{"formula": "monoclinic hafnia", "case": "oxygen-site carbon adjacent to hafnium-site magnesium (C_O–Mg_Hf), charge -1, spin 1/2, on the O site with 3 Hf at a mean 2.08 Å, about C1 symmetry, nucleus: Hf with 6 O at 1.98 to 2.32 Å and 1 C at 2.47 Å, 2.47 Å from the atom with the most spin", "xc": "PBEsol on HSE06 geometries", "remark": "this charge is never the stable one", "net unpaired spin inside the atomic Voronoi polyhedron [electrons]": 0.063}